Simulation summary

| Compound | Space group | Method | Result |
|---|---|---|---|
| tetragonal Sn3InAu4La2 | P-4m2 | r²SCAN | electron occupation of the 5s subshell per indium atom 1.3; In 5s-band center vs. EF (occupied states) -5.81 eV; electron occupation of the 5p subshell per indium atom 2.2; In 5p-band center vs. EF (occupied states) -3.37 eV; electron occupation of the 5s subshell per tin atom 1.5; Sn 5s-band center vs. EF (occupied states) -7.83 eV |
| monoclinic TlGeAsTe3 | P21/m | r2SCAN+rVV10 | electron occupation of the 4p subshell per germanium atom 2.3; occupied Ge 4p band centre relative to the VBM -3.84 eV; electron occupation of the 4s subshell per arsenic atom 1.9; occupied As 4s band centre relative to the VBM -10.72 eV; electron occupation of the 4p subshell per arsenic atom 3.0; occupied As 4p band centre relative to the VBM -4.43 eV |
| Sc6Fe2Al | Immm | r²SCAN | electron occupation of the 3d subshell per scandium atom 1.8; Sc 3d-band center vs. EF (occupied states) -1.31 eV; electron occupation of the 3d subshell per iron atom 6.9; Fe 3d-band center vs. EF (occupied states) -2.31 eV; electron occupation of the 3p subshell per aluminum atom 2.9; Al 3p-band center vs. EF (occupied states) -1.83 eV |
| rhombohedral KBe2BO3F2 | R32 | r²SCAN | electron occupation of the 3p subshell per potassium atom 6.0; occupied K 3p band centre relative to the VBM -9.96 eV; electron occupation of the 2p subshell per boron atom 1.1; occupied B 2p band centre relative to the VBM -4.01 eV; electron occupation of the 2p subshell per oxygen atom 5.0; occupied O 2p band centre relative to the VBM -2.63 eV |
| tetragonal GaCa2Ge2 | P4/mbm | r²SCAN | electron occupation of the 4p subshell per germanium atom 3.4; Ge 4p-band center vs. EF (occupied states) -2.48 eV |
| tetragonal NbTaO4 | I41md | r²SCAN | electron occupation of the 5d subshell per tantalum atom 2.6; occupied Ta 5d band centre relative to the VBM -5.60 eV; electron occupation of the 4d subshell per niobium atom 2.9; occupied Nb 4d band centre relative to the VBM -4.33 eV; electron occupation of the 2p subshell per oxygen atom 4.9; occupied O 2p band centre relative to the VBM -5.60 eV |
| CsSrCdBr5 | C2/c | r2SCAN+rVV10 | electron occupation of the 5p subshell per cesium atom 6.0; occupied Cs 5p band centre relative to the VBM -6.19 eV; electron occupation of the 4d subshell per cadmium atom 10; occupied Cd 4d band centre relative to the VBM -6.87 eV; electron occupation of the 4p subshell per bromine atom 5.7; occupied Br 4p band centre relative to the VBM -0.87 eV |
| tetragonal AuRuBa2N | P4/mmm | r2SCAN+rVV10 | electron occupation of the 5p subshell per barium atom 6.0; Ba 5p-band center vs. EF (occupied states) -13.49 eV; electron occupation of the 4d subshell per ruthenium atom 7.2; Ru 4d-band center vs. EF (occupied states) -1.74 eV; electron occupation of the 5d subshell per gold atom 9.8; Au 5d-band center vs. EF (occupied states) -4.38 eV |
| monoclinic C11H15Cl2NO2 | P21 | r2SCAN+rVV10 | electron occupation of the 2p subshell per carbon atom 2.8; occupied C 2p band centre relative to the VBM -4.51 eV; electron occupation of the 1s subshell per hydrogen atom 0.6; occupied H 1s band centre relative to the VBM -5.38 eV; electron occupation of the 2p subshell per oxygen atom 4.7; occupied O 2p band centre relative to the VBM -3.73 eV |
| NiCm6Si2S14 | P3 | r²SCAN | electron occupation of the 3d subshell per nickel atom 8.5; occupied Ni 3d band centre relative to the VBM -2.04 eV; Cm 6d orbital occupancy per atom 1.9; Cm 5f orbital occupancy per atom 7.1; centre of the filled Cm 5f band with respect to the valence band maximum -2.51 eV; electron occupation of the 3p subshell per silicon atom 2.2 |
| monoclinic C8H14B2F8N2 | P21/c | r2SCAN+rVV10 | electron occupation of the 2p subshell per nitrogen atom 3.1; occupied N 2p band centre relative to the VBM -5.74 eV; electron occupation of the 2p subshell per fluorine atom 5.6; occupied F 2p band centre relative to the VBM -2.16 eV |
| orthorhombic SnHfNiS3 | Cmcm | r2SCAN+rVV10 | electron occupation of the 3d subshell per nickel atom 8.8; occupied Ni 3d band centre relative to the VBM -2.09 eV; electron occupation of the 5d subshell per hafnium atom 2.8; electron occupation of the 5s subshell per tin atom 1.9; occupied Sn 5s band centre relative to the VBM -6.62 eV; electron occupation of the 5p subshell per tin atom 1.8 |
| monoclinic Fe3CrAs4 | Pm | r²SCAN | electron occupation of the 3d subshell per chromium atom 5.1; Cr 3d-band center vs. EF (occupied states) -2.26 eV; electron occupation of the 3d subshell per iron atom 6.8; Fe 3d-band center vs. EF (occupied states) -2.76 eV; electron occupation of the 4s subshell per arsenic atom 1.7; As 4s-band center vs. EF (occupied states) -11.80 eV |
| C4H6FN3Zn | I-42d | r2SCAN+rVV10 | electron occupation of the 1s subshell per hydrogen atom 0.6; occupied H 1s band centre relative to the VBM -4.44 eV; electron occupation of the 2p subshell per fluorine atom 5.8; occupied F 2p band centre relative to the VBM -2.76 eV |
| rhombohedral Np3ScRb4S8 | R-3m | r2SCAN+rVV10 | electron occupation of the 3p subshell per sulfur atom 4.8; occupied S 3p band centre relative to the VBM -3.38 eV |
| trigonal VPuTlCl6 | P-31c | r2SCAN+U | electron occupation of the 3d subshell per vanadium atom 3.6; occupied V 3d band centre relative to the VBM -0.79 eV; electron occupation of the 3p subshell per chlorine atom 5.4; occupied Cl 3p band centre relative to the VBM -3.39 eV |
| orthorhombic In4IrRhLa2 | Amm2 | r²SCAN | electron occupation of the 5d subshell per iridium atom 8.1; Ir 5d-band center vs. EF (occupied states) -2.54 eV; electron occupation of the 5s subshell per indium atom 1.1; In 5s-band center vs. EF (occupied states) -6.15 eV; electron occupation of the 5p subshell per indium atom 2.0; In 5p-band center vs. EF (occupied states) -2.91 eV |
| triclinic Mn3Li2SbO8 | P-1 | r2SCAN+U | electron occupation of the 2p subshell per oxygen atom 5.1; occupied O 2p band centre relative to the VBM -3.84 eV |
| monoclinic ZnAg5Mg6 | P2/m | r²SCAN | electron occupation of the 4d subshell per silver atom 9.9; Ag 4d-band center vs. EF (occupied states) -5.45 eV; electron occupation of the 3d subshell per zinc atom 10; Zn 3d-band center vs. EF (occupied states) -7.66 eV |
| BaCo2In3 | Cmcm | r²SCAN | electron occupation of the 5p subshell per indium atom 2.6; In 5p-band center vs. EF (occupied states) -2.86 eV |
| tetragonal Al3MoSc4 | I4/mmm | r²SCAN | electron occupation of the 3d subshell per scandium atom 1.9; Sc 3d-band center vs. EF (occupied states) -1.36 eV; electron occupation of the 4d subshell per molybdenum atom 5.6; Mo 4d-band center vs. EF (occupied states) -0.96 eV; electron occupation of the 3p subshell per aluminum atom 2.5; Al 3p-band center vs. EF (occupied states) -2.02 eV |
| tetragonal Ag8BaAs4 | I4/m | r²SCAN | electron occupation of the 4p subshell per arsenic atom 4.2; As 4p-band center vs. EF (occupied states) -2.69 eV |
| triclinic C6H8N2O2S | P-1 | r2SCAN+rVV10 | electron occupation of the 2p subshell per nitrogen atom 3.3; occupied N 2p band centre relative to the VBM -5.84 eV; electron occupation of the 3p subshell per sulfur atom 4.3; occupied S 3p band centre relative to the VBM -1.27 eV |
| hexagonal Al2PdIrTi2 | P-6m2 | r²SCAN | electron occupation of the 3p subshell per aluminum atom 2.4; Al 3p-band center vs. EF (occupied states) -3.45 eV |